- silicon, substitutional C neighboring interstitial F, charge -1, atom: Si with 1 F at 1.89 Å, 1 C at 2.07 Å and 3 Si at 2.42 to 2.46 Å, 1.9 Å from the defect: HSE06 ΔSCF on r2SCAN geometries (remark: such values missed their lab check; one k-point can split like atoms by about 0.3 eV; the frozen core may make Si's shifts 10 to 20% too large) change in silicon 2p binding energy from its perfect-crystal value 0.64 eV
- structural model 4 of SiO2 on (001)-oriented Si, Si atom (bonded to 1 O at 1.67 Å and 3 Si at 2.31 to 2.40 Å; 2.0 Å into the Si from the interface) in a stack: PBEsol ΔSCF on HSE06 geometries (remark: atoms' shifts narrowly missed their lab check; one small model of the interface; the frozen core made Si's shifts 12% too large in test molecules) silicon 2p binding energy minus its average over the interior of the Si layer 0.72 eV, initial-state Si 2p core-level shift with respect to the average line position in the Si interior 0.49 eV, core-hole screening contribution to the Si 2p shift with respect to the average line inside the elemental silicon 0.23 eV